PET-OMat-S (machine-learned potential) predicts that AuCoS2 (R-3m, no. 166) has a volume of 17.1 Å³/atom. rev-vdW-DF2 predicts that Nb2Mo2S7Se (P3m1) has a density of states within about 0.4 eV of the Fermi level of 0.375 states/eV per atom. HSE06 hybrid DFT gives quaternary Heusler MnRhCoSn (remark: doubtful: it includes the strain energy of another functional's geometry) a formation energy of -0.54 eV/atom. r2SCAN+rVV10 predicts that a Zr-for-Ag substitution in chalcopyrite AgGaTe2 (1 out of 8) (remark: doubtful: the moment doesn't fit the electron count, so bands are partly filled on this k-mesh) has a net spin moment of the cell of 1.814 μB and a largest spin moment on one atom of 0.918 μB. HSE06 hybrid DFT gives Ca5VO6 (C2/m, no. 12) (remark: not the ground state) a calculated widest gap near the Fermi level of 2.712 eV, a calculated gap between filled and empty levels of 2.712 eV and a largest spin moment on one atom of 2.458 μB. DFT (PBEsol) predicts that AgAl4 (I4/mmm, no. 139) has a volume of 16.2 Å³/atom. r2SCAN50 gives the neutral I vacancy in YHBrI (P-6m2, no. 187) (cell size N_atoms = 32) a calculated gap between filled and empty levels of 3.257 eV, a net spin moment of the cell of 1 μB and a largest spin moment on one atom of 0.133 μB. SG4 predicts that YLuNb2O8 (P2) has a calculated widest gap near the Fermi level of 3.392 eV and a calculated gap between filled and empty levels of 3.392 eV.